At the RPBE//rev-vdW-DF2 level, Ru(tmm) adsorbed on Ru(0001) (tmm: trimethylenemethane) (remark: the same calculation in rev-vdW-DF2 missed its lab check) shows a ΔE_f (vs. Ru(s), CH4(g), H2(g)) of 5.45 eV.